How well do first-principles methods describe SnS2 (R-3m)?

Lattice constant c. Experiment gives 53 Å (rhombohedral R-3m) and 53.118 Å (18R). Calculations give 53.57 Å with r2SCAN+D3(BJ), 53.67 Å with r2SCAN+rVV10, 54.93 Å with HSE06+D3 and 52.55 Å with rVV10.

Lattice constant a. In the lab it is 3.647 Å (18R) and 3.64 Å (rhombohedral R-3m). Calculations give 3.741 Å with rVV10, 3.648 Å with HSE06+D3, 3.662 Å with r2SCAN+rVV10 and 3.659 Å with r2SCAN+D3(BJ).